DFT results

Formula & Space group & Method & Result \\
\hline
Mo$_5$NiRh$_6$ & No. 71 & r2SCAN & imaginary part of the interband dielectric function at 3 eV 28; imaginary part of the interband dielectric function at 5 eV 9.0 \\
Cu$_3$V$_4$O$_{12}$ & No. 204 & r2SCAN+U & imaginary part of the interband dielectric function at 0.5 eV 30; imaginary part of the interband dielectric function at 0.75 eV 11; imaginary part of the interband dielectric function at 1 eV 3.9; imaginary part of the interband dielectric function at 1.25 eV 2.2; imaginary part of the interband dielectric function at 1.5 eV 2.9; imaginary part of the interband dielectric function at 2 eV 8.1 \\
Ca2Zn12Al5 & R-3m & r2SCAN & imaginary part of the interband dielectric function at 0.5 eV 101; imaginary part of the interband dielectric function at 0.75 eV 60; imaginary part of the interband dielectric function at 1 eV 63; imaginary part of the interband dielectric function at 1.25 eV 60; imaginary part of the interband dielectric function at 1.5 eV 64; imaginary part of the interband dielectric function at 2 eV 40 \\
CaMg$_2$Au$_2$Al$_2$ & No. 166 & r2SCAN & imaginary part of the interband dielectric function at 0.5 eV 38; imaginary part of the interband dielectric function at 0.75 eV 36; imaginary part of the interband dielectric function at 1 eV 29; imaginary part of the interband dielectric function at 1.25 eV 18; imaginary part of the interband dielectric function at 1.5 eV 9.7; imaginary part of the interband dielectric function at 2 eV 6.3 \\
ZrNi$_2$Sn$_2$ & No. 129 & r2SCAN & imaginary part of the interband dielectric function at 0.5 eV 50; imaginary part of the interband dielectric function at 0.75 eV 39; imaginary part of the interband dielectric function at 1 eV 26; imaginary part of the interband dielectric function at 1.25 eV 24; imaginary part of the interband dielectric function at 1.5 eV 22; imaginary part of the interband dielectric function at 2 eV 20 \\
HfTa$_2$Mo & No. 123 & r2SCAN & imaginary part of the interband dielectric function at 3 eV 19; imaginary part of the interband dielectric function at 5 eV 15 \\
Sc4AuC2Bi & P-6m2 & r2SCAN & imaginary part of the interband dielectric function at 0.5 eV 42; imaginary part of the interband dielectric function at 0.75 eV 33; imaginary part of the interband dielectric function at 1 eV 18; imaginary part of the interband dielectric function at 1.25 eV 15; imaginary part of the interband dielectric function at 1.5 eV 8.4; imaginary part of the interband dielectric function at 2 eV 14 \\
ScRuIrIn & No. 47 & r2SCAN & imaginary part of the interband dielectric function at 3 eV 15; imaginary part of the interband dielectric function at 5 eV 12 \\
Sr$_3$Rh$_2$P & No. 167 & r2SCAN & imaginary part of the interband dielectric function at 3 eV 11; imaginary part of the interband dielectric function at 5 eV 5.1 \\
La$_2$Cu$_3$AuAs$_4$ & No. 115 & r2SCAN & imaginary part of the interband dielectric function at 3 eV 14; imaginary part of the interband dielectric function at 5 eV 7.6 \\
La$_2$Ni$_4$GaP$_3$ & No. 115 & r2SCAN & imaginary part of the interband dielectric function at 3 eV 11; imaginary part of the interband dielectric function at 5 eV 9.7 \\
NiRhGe$_2$ & No. 26 & r2SCAN & imaginary part of the interband dielectric function at 3 eV 16; imaginary part of the interband dielectric function at 5 eV 13 \\
NdIrP & No. 109 & r2SCAN & imaginary part of the interband dielectric function at 3 eV 9.4; imaginary part of the interband dielectric function at 5 eV 9.2 \\
Hf$_3$ZrSn$_2$C$_2$ & No. 156 & r2SCAN & imaginary part of the interband dielectric function at 3 eV 16; imaginary part of the interband dielectric function at 5 eV 12 \\
HoPtAl & No. 62 & r2SCAN & imaginary part of the interband dielectric function at 3 eV 12; imaginary part of the interband dielectric function at 5 eV 6.7 \\
PdAuZn & No. 8 & r2SCAN & imaginary part of the interband dielectric function at 0.5 eV 41; imaginary part of the interband dielectric function at 0.75 eV 25; imaginary part of the interband dielectric function at 1 eV 26; imaginary part of the interband dielectric function at 1.25 eV 23; imaginary part of the interband dielectric function at 1.5 eV 18; imaginary part of the interband dielectric function at 2 eV 14 \\